First-principles data

At the HSE06 level, a •In≡P2O dangling bond with an added H, near the HfO2/InP(001) interface with In termination (within InP at 1.0 Å from interface 2, formed by HfO2 and the lower InP(001) surface ending in a cation plane) (remark: one site in one model; a lower structure may be missing; not checked against measurements) shows a H binding energy, interstitial reference 6.1 Å into the InP (positive = bound), EF at the InP midgap of -0.31 eV and a binding energy (bound if positive) versus interstitial H at a depth of 6.1 Å in InP, Fermi energy at the CBM of InP of 0.89 eV.